First-principles data

Q: What does PBEsol give for ordered TiPtSn₀.₂₅Si₀.₇₅ (#121)?
A: The formation enthalpy is -0.9 eV atom⁻¹.

Task: estimate the LDA result for Cu₃In₂GaO₆ (#12).
Answer: calculated minimum direct energy gap 0.417 eV

Q: What does BEEF-vdW give for AgMnSe₂ (#122) (remark: not the ground state)?
A: The D(E) averaged from about 0.2 eV below to about 0.2 eV above EF is 0.974 states/eV per atom and the largest local spin magnetic moment μ_spin is 3.713 Bohr magnetons.

Task: estimate the r2SCAN result for CuZnGaSe₃ (#8).
Answer: volume per atom 22 A^3/atom

Task: estimate the rVV10 result for PNO₂F₆ (#65) (at 1 GPa) (remark: without LO-TO splitting).
Answer: highest Γ-point phonon frequency 2324 cm⁻¹

Q: What does LDA give for Ag4Al3 (Immm) (+2% biaxial strain in the (001) plane, other dimensions held)?
A: The D(E) averaged from about 0.2 eV below to about 0.2 eV above EF is 0.282 states/eV per atom.

Q: What does optB86b-vdW give for ordered Sn₀.₃₇₅Si₀.₁₂₅Ge₀.₅ (#8) (at 1 GPa)?
A: The D(E) averaged from about 0.2 eV below to about 0.2 eV above EF is 0.105 states/eV per atom.

Q: What does LDA give for Ta₃V₂CN₄ (#187) (remark: doubtful: it includes the strain energy of another functional's geometry)?
A: The formation enthalpy is -1.3 eV atom⁻¹.